First-principles data

With r2SCAN+rVV10, we obtain for TiCuGe (Pnma) a bulk modulus B of 153 GPa.